DFT results

compound; case; method; remark; principal ¹⁰¹Ru hyperfine value (smallest in size) [MHz]; principal ¹⁰¹Ru hyperfine value (middle in size) [MHz]; principal ¹⁰¹Ru hyperfine value (largest in size) [MHz]; core-polarization part of the isotropic ¹⁰¹Ru hyperfine coupling [MHz]
c-In2O3; Ru on the In site, charge +1, spin 1, on the In site with 6 O at a mean 2.18 Å, about Ci symmetry, nucleus: Ru with 6 O at 1.97 to 2.05 Å, part of the defect and with the most spin; hybrid DFT (HSE06); "transition-metal guests' couplings missed their lab check; the orbital term is left out, and may be large"; 38.3; 91.8; 94.8; 22.2